Calculated properties

CrSn3Br2Cl6 [C2/m, No. 12] | r2SCAN+U+rVV10 | cell volume per atom: 29.0 Å³/atom